{"compound": "cubic platinum digermanide", "space_group": "Fm-3m", "method": "DFT (r2SCAN)", "solar absorptance of a flat surface [%]": 39, "quasi-static Q_LSPR (−ε1/ε2) at 300 nm": 0.11, "R at 300 nm [%]": 46, "T_vis (daylight, 10 nm thick film) [%]": 20, "reflectance difference between polarizations at 300 nm [points]": 0, "intermediate-to-maximum principal plasma frequency ratio": 1}
{"compound": "tetragonal Sn3Sb2Te3", "space_group": "P4/mmm", "method": "DFT (r2SCAN)", "solar absorptance of a flat surface [%]": 24, "quasi-static Q_LSPR (−ε1/ε2) at 633 nm": 0.79, "R at 633 nm [%]": 76, "T_vis (daylight, 10 nm thick film) [%]": 14, "reflectance difference between polarizations at 633 nm [points]": 4, "mean imaginary relative permittivity ε″ due to interband transitions in the 800–2500 nm range": 92.0}
{"compound": "cubic CdPdLi2", "space_group": "Fm-3m", "method": "DFT (r2SCAN)", "solar absorptance of a flat surface [%]": 18, "quasi-static Q_LSPR (−ε1/ε2) at 633 nm": 3.69, "R at 633 nm [%]": 88, "T_vis (daylight, 10 nm thick film) [%]": 48, "reflectance difference between polarizations at 633 nm [points]": 0, "intermediate-to-maximum principal plasma frequency ratio": 1}
{"compound": "tetragonal Cd4Pd2MgCa2Na", "space_group": "P4/mbm", "method": "DFT (r2SCAN)", "solar absorptance of a flat surface [%]": 22, "quasi-static Q_LSPR (−ε1/ε2) at 633 nm": 2.05, "R at 633 nm [%]": 81, "T_vis (daylight, 10 nm thick film) [%]": 46, "reflectance difference between polarizations at 633 nm [points]": 3, "intermediate-to-maximum principal plasma frequency ratio": 0.92}
{"compound": "tetragonal Sn2AgLi2", "space_group": "I41/amd", "method": "DFT (r2SCAN)", "solar absorptance of a flat surface [%]": 47, "quasi-static Q_LSPR (−ε1/ε2) at 300 nm": 0.51, "R at 300 nm [%]": 60, "T_vis (daylight, 10 nm thick film) [%]": 44}
{"compound": "tetragonal SnIn2Ca", "space_group": "P4/mmm", "method": "DFT (r2SCAN)", "solar absorptance of a flat surface [%]": 19, "quasi-static Q_LSPR (−ε1/ε2) at 633 nm": 1.38, "R at 633 nm [%]": 80, "T_vis (daylight, 10 nm thick film) [%]": 22, "reflectance difference between polarizations at 633 nm [points]": 7}
{"compound": "LuGaH", "space_group": "Cmcm", "method": "r²SCAN+rVV10", "solar absorptance of a flat surface [%]": 46, "quasi-static Q_LSPR (−ε1/ε2) at 633 nm": 0.01, "R at 633 nm [%]": 52, "T_vis (daylight, 10 nm thick film) [%]": 35, "reflectance difference between polarizations at 633 nm [points]": 11}
{"compound": "orthorhombic KTe3", "space_group": "Cmcm", "method": "r²SCAN+rVV10", "solar absorptance of a flat surface [%]": 32, "quasi-static Q_LSPR (−ε1/ε2) at 633 nm": 9.14, "R at 633 nm [%]": 68}
{"compound": "Sr3CaTl2N2", "space_group": "Amm2", "method": "DFT (r2SCAN)", "solar absorptance of a flat surface [%]": 52, "quasi-static Q_LSPR (−ε1/ε2) at 633 nm": 0.00, "R at 633 nm [%]": 45, "T_vis (daylight, 10 nm thick film) [%]": 46}
{"compound": "BaMgGeH", "space_group": "P4/nmm", "method": "r²SCAN+rVV10", "solar absorptance of a flat surface [%]": 65, "quasi-static Q_LSPR (−ε1/ε2) at 633 nm": 0.00, "R at 633 nm [%]": 23}
{"compound": "orthorhombic GaPd2", "space_group": "Pnma", "method": "DFT (r2SCAN)", "solar absorptance of a flat surface [%]": 37, "quasi-static Q_LSPR (−ε1/ε2) at 633 nm": 0.44, "R at 633 nm [%]": 63, "T_vis (daylight, 10 nm thick film) [%]": 27, "reflectance difference between polarizations at 633 nm [points]": 5, "mean imaginary relative permittivity ε″ due to interband transitions in the 800–2500 nm range": 35.7}
{"compound": "cubic Sn3InCaSb3", "space_group": "Pm-3m", "method": "r²SCAN+rVV10", "solar absorptance of a flat surface [%]": 20, "quasi-static Q_LSPR (−ε1/ε2) at 633 nm": 1.77, "R at 633 nm [%]": 83, "T_vis (daylight, 10 nm thick film) [%]": 27, "reflectance difference between polarizations at 633 nm [points]": 0}
{"compound": "hexagonal zirconium monophosphide", "method": "DFT (r2SCAN)", "solar absorptance of a flat surface [%]": 45, "quasi-static Q_LSPR (−ε1/ε2) at 633 nm": 0.14, "R at 633 nm [%]": 54, "reflectance difference between polarizations at 633 nm [points]": 17, "intermediate-to-maximum principal plasma frequency ratio": 1}
{"compound": "Li2CuGe", "space_group": "Fm-3m", "method": "DFT (r2SCAN)", "solar absorptance of a flat surface [%]": 29, "quasi-static Q_LSPR (−ε1/ε2) at 633 nm": 0.34, "R at 633 nm [%]": 55, "T_vis (daylight, 10 nm thick film) [%]": 29, "reflectance difference between polarizations at 633 nm [points]": 0, "intermediate-to-maximum principal plasma frequency ratio": 1}
{"compound": "tetragonal GaY2S2", "space_group": "P4/nmm", "method": "r²SCAN+rVV10", "solar absorptance of a flat surface [%]": 46, "quasi-static Q_LSPR (−ε1/ε2) at 633 nm": 0.00, "R at 633 nm [%]": 57, "T_vis (daylight, 10 nm thick film) [%]": 64, "reflectance difference between polarizations at 633 nm [points]": 41}
{"compound": "orthorhombic PtCaSb", "space_group": "Pnma", "method": "DFT (r2SCAN)", "solar absorptance of a flat surface [%]": 53, "quasi-static Q_LSPR (−ε1/ε2) at 555 nm": 0.00, "R at 555 nm [%]": 35, "T_vis (daylight, 10 nm thick film) [%]": 38, "reflectance difference between polarizations at 555 nm [points]": 11}